{"formula": "zinc-blende CdTe", "sg": "F-43m", "case": "interstitial Te, charge +2", "xc": "r2SCAN", "remark": "such values missed their lab check, which had only other elements; metastable, as the same atoms form a lower defect", "defect-induced change in the 3d binding energy of one tellurium atom 0.0 Å from the center of the defect (initial-state model, relative to the perfect crystal) [eV]": 1.67, "defect-induced change in the 3d binding energy of one tellurium atom 2.8 Å from the center of the defect (initial-state model, relative to the perfect crystal) [eV]": 1.01, "ΔEB(Te 3d) relative to the perfect crystal (initial state, mean of 2 atoms 3.0 Å from the defect centre) [eV]": 1.08, "defect-induced change in the 3d binding energy of one cadmium atom 3.1 Å from the center of the defect (initial-state model, relative to the perfect crystal) [eV]": 0.83, "defect-induced change in the 3d binding energy of one cadmium atom 3.2 Å from the center of the defect (initial-state model, relative to the perfect crystal) [eV]": 0.97, "defect-induced change in the 3d binding energy of one cadmium atom 3.3 Å from the center of the defect (initial-state model, relative to the perfect crystal) [eV]": 0.80}